Computed values

Crystal  Space group  System  Method  Remark  Result
antiferrodistortive strontium titanate  -  Re at the Ti position, charge 0, spin 3/2, about C4h symmetry, nucleus: O with 1 Ti at 1.93 Å, 1 Re at 1.99 Å and 4 Sr at 2.78 to 2.80 Å, 1.99 Å from the atom with the most spin, mean of 6 alike  r²SCAN on HSE06 geometries  some of the distortion may be the host's own; in a test radical the isotropic part was over 25% off the all-electron value  isotropic ¹⁷O hyperfine coupling a -2.55 MHz; axial ¹⁷O hyperfine coupling b (A∥ = a + 2b) 1.73 MHz
monoclinic zirconia  P2_1/c  C at the O position neighboring F at the O position, charge 0, spin 1/2, on the O site with 4 Zr at a mean 2.21 Å and the O site with 3 Zr at a mean 2.09 Å, about C1 symmetry, nucleus: O with 4 Zr at 2.14 to 2.30 Å, 2.75 Å from the atom with the most spin  HSE06 hybrid DFT  this charge is never the stable one  isotropic ¹⁷O hyperfine coupling a -12.5 MHz; axial ¹⁷O hyperfine coupling b (A∥ = a + 2b) -5.71 MHz; net spin on the atom (in its Voronoi cell) 0.037 electrons; net s spin on the atom (in its PAW sphere) 0.002 electrons; net p spin on the atom (in its PAW sphere) 0.026 electrons
α-alumina  R-3c  C at the Al position neighboring Si at the Al position, charge -1, spin 1/2, about C1 symmetry, nucleus: O with 1 Si at 1.63 Å and 2 Al at 1.84 to 1.85 Å, 2.48 Å from the atom with the most spin  PBEsol on HSE06 geometries  -  isotropic ¹⁷O hyperfine coupling a -6.68 MHz; axial ¹⁷O hyperfine coupling b (A∥ = a + 2b) -3.68 MHz; quadrupole coupling eQVzz/h of ¹⁷O 4.36 MHz; net spin on the atom (in its Voronoi cell) 0.020 electrons
MgO  Fm-3m  B on Mg's site next to Sc on Mg's site, charge -1, spin 1/2, about Cs symmetry, nucleus: O with 5 Mg at 1.96 to 2.06 Å, 2.73 Å from the atom with the most spin, mean of 2 alike  PBEsol on HSE06 geometries  -  isotropic ¹⁷O hyperfine coupling a -39.9 MHz; axial ¹⁷O hyperfine coupling b (A∥ = a + 2b) -4.15 MHz; quadrupole coupling eQVzz/h of ¹⁷O 1.30 MHz; net spin on the atom (in its Voronoi cell) 0.037 electrons
zircon (ZrSiO4)  -  La at the Zr position neighboring N at the O position, charge 0, spin 1, about Cs symmetry, nucleus: O with 1 Si at 1.60 Å and 2 Zr at 2.14 to 2.27 Å, 2.69 Å from the atom with the most spin, mean of 2 alike  HSE06 hybrid DFT  the ground state is unsure  isotropic ¹⁷O hyperfine coupling a -2.10 MHz; axial ¹⁷O hyperfine coupling b (A∥ = a + 2b) -3.04 MHz; net spin on the atom (in its Voronoi cell) 0.032 electrons; net s spin on the atom (in its PAW sphere) 0.001 electrons; net p spin on the atom (in its PAW sphere) 0.029 electrons
m-hafnium oxide  -  F at the O position neighboring Nb at the Hf position, charge 0, spin 1, on the O site with 3 Hf at a mean 2.08 Å, about C1 symmetry, nucleus: O with 3 Hf at 2.12 to 2.22 Å and 1 Nb at 2.17 Å, 2.17 Å from the atom with the most spin  HSE06 hybrid DFT  -  isotropic ¹⁷O hyperfine coupling a 2.30 MHz; axial ¹⁷O hyperfine coupling b (A∥ = a + 2b) 1.52 MHz; quadrupole coupling eQVzz/h of ¹⁷O -1.32 MHz; field-gradient asymmetry η 0.35; net spin on the atom (in its Voronoi cell) 0.058 electrons; net s spin on the atom (in its PAW sphere) -0.001 electrons
α-quartz SiO2  P3221  As on Si's site next to Ga on Si's site, charge -1, spin 1/2, about C1 symmetry, nucleus: O with 1 As at 1.69 Å and 1 Ga at 1.82 Å, 1.69 Å from the atom with the most spin  r²SCAN on HSE06 geometries  this charge is never the stable one; in a test radical the isotropic part was over 25% off the all-electron value  isotropic ¹⁷O hyperfine coupling a -40.7 MHz; axial ¹⁷O hyperfine coupling b (A∥ = a + 2b) -6.63 MHz
rutile germanium dioxide  P4_2/mnm  N at the O position neighboring N at the O position, charge 0, spin 1, about C2h symmetry, nucleus: O with 3 Ge at 1.88 to 1.90 Å, 2.69 Å from the atom with the most spin, mean of 4 alike  DD-PBE0 on HSE06 geometries  -  isotropic ¹⁷O hyperfine coupling a -0.83 MHz; axial ¹⁷O hyperfine coupling b (A∥ = a + 2b) -1.16 MHz; quadrupole coupling eQVzz/h of ¹⁷O 7.82 MHz; net spin on the atom (in its Voronoi cell) 0.011 electrons
hafnon (hafnium silicate)  -  Ti at the Hf position neighboring Y at the Hf position, charge 0, spin 1/2, about C1 symmetry, nucleus: O with 1 Si at 1.62 Å and 2 Hf at 2.20 to 2.26 Å, 4.53 Å from the atom with the most spin  DD-PBE0 on HSE06 geometries  -  isotropic ¹⁷O hyperfine coupling a -2.17 MHz; axial ¹⁷O hyperfine coupling b (A∥ = a + 2b) -4.37 MHz; quadrupole coupling eQVzz/h of ¹⁷O 3.65 MHz; net spin on the atom (in its Voronoi cell) 0.023 electrons
rutile tin dioxide  P4_2/mnm  Ir at the Sn position, charge +1, spin 1, about D2h symmetry, nucleus: O with 1 Ir at 1.97 Å and 2 Sn at 2.09 to 2.12 Å, 1.97 Å from the atom with the most spin, mean of 4 alike  PBEsol on HSE06 geometries  -  isotropic ¹⁷O hyperfine coupling a -2.53 MHz; axial ¹⁷O hyperfine coupling b (A∥ = a + 2b) -9.78 MHz; quadrupole coupling eQVzz/h of ¹⁷O 5.46 MHz; net spin on the atom (in its Voronoi cell) 0.125 electrons
wurtzite ZnO  P63mc  Ir on Zn's site, charge +2, spin 1/2, about Cs symmetry, nucleus: O with 4 Zn at 1.94 to 1.98 Å, 5.05 Å from the atom with the most spin, mean of 2 alike  DD-PBE0 on HSE06 geometries  sensitive to the k-mesh; rough, as it's sensitive to the k-mesh  isotropic ¹⁷O hyperfine coupling a -2.80 MHz; axial ¹⁷O hyperfine coupling b (A∥ = a + 2b) -0.91 MHz
cubic indium oxide  -  C at the O position neighboring a H interstitial defect, charge 0, spin 1/2, about C1 symmetry, nucleus: O with 4 In at 2.15 to 2.24 Å, 2.94 Å from the atom with the most spin  PBEsol on HSE06 geometries  this charge is never the stable one  isotropic ¹⁷O hyperfine coupling a -31.5 MHz; axial ¹⁷O hyperfine coupling b (A∥ = a + 2b) -15.7 MHz; quadrupole coupling eQVzz/h of ¹⁷O -1.33 MHz; net spin on the atom (in its Voronoi cell) 0.101 electrons
cubic Y2O3  Ia-3  Al on Y's site next to interstitial H, charge 0, spin 1/2, on the Y site with 6 O at a mean 2.28 Å, about C1 symmetry, nucleus: O with 1 H at 1.90 Å and 3 Y at 2.19 to 2.21 Å, 1.9 Å from the atom with the most spin  PBEsol on HSE06 geometries  this charge is never the stable one  isotropic ¹⁷O hyperfine coupling a -50.3 MHz; axial ¹⁷O hyperfine coupling b (A∥ = a + 2b) -37.4 MHz; quadrupole coupling eQVzz/h of ¹⁷O -3.51 MHz; net spin on the atom (in its Voronoi cell) 0.240 electrons
hexagonal La2O3  P-3m1  F on O's site next to Ge on La's site, charge +1, spin 1/2, on the O site with 6 La at a mean 2.73 Å, about Cs symmetry, nucleus: O with 1 Ge at 1.93 Å and 3 La at 2.50 to 2.58 Å, 1.93 Å from the atom with the most spin, mean of 2 alike  HSE06 hybrid DFT  this charge is never the stable one  isotropic ¹⁷O hyperfine coupling a -105 MHz; axial ¹⁷O hyperfine coupling b (A∥ = a + 2b) -20.4 MHz; quadrupole coupling eQVzz/h of ¹⁷O -4.61 MHz; field-gradient asymmetry η 0.07; net spin on the atom (in its Voronoi cell) 0.141 electrons; net s spin on the atom (in its PAW sphere) 0.012 electrons
HfZrO4  Pc  Al on Zr's site next to W on Hf's site, polar orthorhombic phase, Hf and Zr in alternate (001) planes, charge -1, spin 1, about C1 symmetry, nucleus: O with 1 W at 2.05 Å, 1 Al at 2.08 Å, 1 Zr at 2.11 Å and 1 Hf at 2.24 Å, 2.05 Å from the atom with the most spin  PBEsol on HSE06 geometries  -  isotropic ¹⁷O hyperfine coupling a 1.32 MHz; axial ¹⁷O hyperfine coupling b (A∥ = a + 2b) 2.38 MHz; quadrupole coupling eQVzz/h of ¹⁷O -2.41 MHz; net spin on the atom (in its Voronoi cell) 0.064 electrons
beta-gallium oxide  -  Fe at the Ga position neighboring Mg at the Ga position, charge +1, spin 3/2, on the Ga site with 6 O at a mean 2.00 Å and the Ga site with 6 O at a mean 2.00 Å, about C1 symmetry, nucleus: O with 1 Fe at 1.91 Å, 2 Ga at 1.91 to 2.07 Å and 1 Mg at 2.20 Å, 1.91 Å from the atom with the most spin  r²SCAN on HSE06 geometries  the ground state is unsure; in a test radical the isotropic part was over 25% off the all-electron value  isotropic ¹⁷O hyperfine coupling a -3.31 MHz; axial ¹⁷O hyperfine coupling b (A∥ = a + 2b) 3.19 MHz